Simulation summary

One N2 molecule in InGaZnO<sub>4</sub> (amorphous) (at one cell's bottleneck, centred 0.66 Å from the nearest atom of the undisturbed glass, closest contact N to Zn 2.24 Å) was studied in transition-state theory on r2SCAN+rVV10 (remark: not checked against measurements; a learned potential made the glass; bonds of the glass change; one of the path's saddles is unconfirmed, so the barrier may be too low; a lower path may be missing; uncertain by an order of magnitude or more; a real film may be far more permeable), where its log10 of the permeability in mol/(m s Pa) (that cell's, dilute gas, 25 °C) equals -76.4, its log10 of the permeability in mol/(m s Pa) (that cell's, dilute gas, 200 °C) equals -53.7 and its log10 of the permeability in mol/(m s Pa) (that cell's, dilute gas, 400 °C) equals -42.2.